Computed values

Si substituting for Sc at the Σ5 (210)[001] symmetric tilt grain boundary in L12 Al3Sc, one solute atom per 1.12 nm² by r²SCAN (remark: not checked against measurements; the solute relaxes over 1 Å off that site) → solute binding energy at the most stable site relative to a substitutional site in bulk Al$_{3}$Sc, negative if bound -1.31 eV